DFT results

We ran r²SCAN shifted to the HSE06 gap on monoclinic LaTa3O9 in P2_1/m and found that its onset of direct absorption at 1 per μm is 4.91 eV, its calculated onset above band gap is 0.22 eV, its onset of direct absorption at 10 per μm is 5.09 eV, its direct absorption at 589 nm is 0.00 per μm and its efficiency of an ideal solar cell 0.5 μm thick by direct absorption is 0.0 %.
We ran r²SCAN+rVV10 on SrAu2SiSe4 in I222 and found that its shear modulus is 10.6 GPa, its Young's modulus is 28.9 GPa, its Poisson ratio is 0.36, its density is 6.62 g/cm³, its hydrostatic bulk modulus is 31.4 GPa and its universal anisotropy index is 2.0.
When orthorhombic Pd8AlSb2 in Immm is calculated with DFT-r2SCAN, the mean Bader basin volume (Pd) is 17.3 Å³, the mean Bader basin volume (Al) is 7.1 Å³ and the mean Bader basin volume (Sb) is 17.1 Å³.
When trigonal VFeZn in P3m1 is calculated with DFT-r2SCAN, the wavelength (dip in reflectance) is 740 nm and the reflectance (dip in reflectance) is 54 %.
When orthorhombic BaCaTi2O6 in Amm2 is calculated with DFT-r2SCAN, the mean Bader charge (Ba) is 1.57 e, the mean Bader charge (Ca) is 1.63 e, the mean Bader charge (Ti) is 2.28 e and the mean Bader charge (O) is -1.29 e.
We ran DFT-r2SCAN on orthorhombic Ti6Fe5Ni in Cmmm and found that its plasma frequency is 3.91 eV, its rms Fermi velocity is 3.99 ×10⁵ m/s, its resistivity times mean free path is 13.8 ×10⁻¹⁶ Ω m², its lowest plasma frequency is 3.83 eV, its highest plasma frequency is 4.04 eV and its resistivity times mean free path along best axis is 13.1 ×10⁻¹⁶ Ω m².
When triclinic AgH2Cl4 in P-1 is calculated with r²SCAN+rVV10, the volume is 20.8 Å³/atom.
When YAg4Au in F-43m is calculated with DFT-r2SCAN, the volume is 19.2 Å³/atom.